First-principles data

Formula; Space group; System; Method; Ionization potential [eV]
Cs3TaO4; I-42m; (100) surface, 12.2 Å film; HSE06; 5.33
Cs₂PdSb₂(010); Cmcm; slab thickness = 15.1 Å; r²SCAN; 2.37